Task: estimate the r²SCAN+rVV10 result for cubic zinc-blende GaN with 25% of the cations substituted by Ca and 25% by Sn (stress-free, one quasi-random Ga24Ca12Sn12N48 cell).
Answer: cell volume normalised by the number of cation sites 27.42 Å³

Task: estimate the r²SCAN+rVV10 result for Li+P co-substituted rocksalt AlN (cation-site fractions: 16.7% Li, 16.7% P) (stress-free, one quasi-random Al32Li8P8N48 cell).
Answer: cell volume normalised by the number of cation sites 16.81 Å³

Task: estimate the r²SCAN+rVV10 result for AlN with dual cation substitution by Zn (8.33%) and Hf (8.33%) in the layered-hexagonal (h-BN-type) phase, layers held planar (clamped to the wurtzite phase's (0001) plane at +3% biaxial strain, one quasi-random Al40Zn4Hf4N48 cell).
Answer: cell volume normalised by the number of cation sites 20.04 Å³, ratio of the c to the a lattice parameter 1.341 and σ_∥ (mean in-plane stress, tensile positive) -10.9 GPa

Task: estimate the r²SCAN+rVV10 result for Sr/Sn co-substituted wurtzite GaN with cation-site fractions of 4.17% Sr and 4.17% Sn (stress-free, one quasi-random Ga44Sr2Sn2N48 cell, lowest unconstrained path found for polarization reversal in 48 formula units).
Answer: volume per cation at the transition state 24.04 Å³, c/a at the transition state 1.638 and theoretical band gap E_g (at the transition state) 1.48 eV

Task: estimate the r²SCAN+rVV10 result for Zn₀.₆₇Mg₀.₃₃O, layered hexagonal, buckling suppressed by constraint, Sc dopant on 4.17% and compensating V_cation on 2.08% of cation sites (stress-free, one quasi-random Zn29Mg16Sc2O48 cell).
Answer: cell volume normalised by the number of cation sites 22.33 Å³ and ratio of the c to the a lattice parameter 1.254

Q: What does r²SCAN+rVV10 give for cubic rocksalt (B1) Zn₀.₆₇Mg₀.₃₃O doped with cerium on 4.17% of the cation sites, charge-balanced by vacancies on 4.17% of the cation sites (stress-free, one quasi-random Zn28Mg16Ce2O48 cell)?
A: The cell volume normalised by the number of cation sites is 19.55 Å³.

Task: estimate the r²SCAN+rVV10 result for cubic rocksalt (B1) ZnO doped with yttrium on 4.17% of the cation sites, charge-balanced by vacancies on 2.08% of the cation sites (stress-free, one quasi-random Zn45Y2O48 cell).
Answer: cell volume normalised by the number of cation sites 19.60 Å³

Task: estimate the r²SCAN+rVV10 result for Be-doped polar orthorhombic ZrO₂ (Pca2₁) with Be on 3.12% of cation sites and charge-compensating vacancies on 1.56% of O sites ((111) film at 0% biaxial strain, one quasi-random Zr31BeO63 cell, uniform polarization reversal with the polar and spacer layers swapping roles).
Answer: volume per cation at the transition state 33.85 Å³ and theoretical band gap E_g (at the transition state) 4.40 eV

Task: estimate the r²SCAN+rVV10 result for Sr-doped polar orthorhombic Hf₀.₅Zr₀.₅O₂ (Pca2₁) with Sr on 3.12% of cation sites and charge-compensating vacancies on 1.56% of O sites ((001) film at -3% biaxial strain, one quasi-random Zr16Hf15SrO63 cell, uniform polarization reversal with oxygen crossing the cation planes, through Pbcm).
Answer: volume per cation at the transition state 32.42 Å³ and theoretical band gap E_g (at the transition state) 3.95 eV

Task: estimate the r²SCAN+rVV10 result for wurtzite-type GaN with chromium substituted on 25% of the cation sites (stress-free, one quasi-random Ga36Cr12N48 cell, uniform polarization reversal through the layered hexagonal structure) (remark: an electronic state is unsure).
Answer: volume per cation at the transition state 21.81 Å³ and c/a at the transition state 1.322

Task: estimate the r²SCAN+rVV10 result for Ce-alloyed polar Pca2₁ Hf₀.₅Zr₀.₅O₂ with Ce on 12.5% of cation sites ((111) film at 0% biaxial strain, one quasi-random Hf14Zr14Ce4O64 cell, lowest unconstrained path found for polarization reversal in 32 formula units).
Answer: volume per cation at the transition state 34.51 Å³ and theoretical band gap E_g (at the transition state) 2.46 eV

Q: What does r²SCAN+rVV10 give for layered hexagonal ZnO doped with 8.33 cat% Ca, held flat (clamped to the wurtzite phase's (0001) plane at +2% biaxial strain, one quasi-random Zn44Ca4O48 cell)?
A: The cell volume normalised by the number of cation sites is 22.64 Å³, the ratio of the c to the a lattice parameter is 1.408 and the σ_∥ (mean in-plane stress, tensile positive) is -10.4 GPa.